First-principles data

When the (11-2) face of Li2C2O4 (lithium oxalate) (space group P21/c, monoclinic) is calculated with r²SCAN (remark: perhaps lowered by a distortion), the surface formation energy is 0.8 J m-2.
We ran r²SCAN on the (121) surface of Sr12Ga14O33 (space group I-4) and found that its surface formation energy is 0.9 J m-2.
We ran r2SCAN+rVV10 on Cd2InBi5(021) surface (space group Cm, monoclinic) and found that its surface formation energy is 0.5 J m-2.
We ran r2SCAN+rVV10 on the (10-1) surface of PdSnSe3 (space group C2/m) and found that its surface formation energy is 0.2 J m-2.